Formula	Space group	Theory	Remark	Net moment [μB/atom]
TiN2O6	#2	r2SCAN+U+rVV10	-	0.00
Cu3NbO4	P-1	DFT-r2SCAN	-	0.00
GeIrO4	#109	DFT-r2SCAN	-	0.00
Mn3MoC	#115	DFT-r2SCAN	-	0.00
GaAuSrSe3	#103	DFT-r2SCAN	-	0.00
Tl2CoLu	#51	DFT-r2SCAN	the magnetic order is undecided	0.41
TiMgN2	#166	DFT-r2SCAN	-	0.00
ZrAu2PtO5	#62	DFT-r2SCAN	-	0.00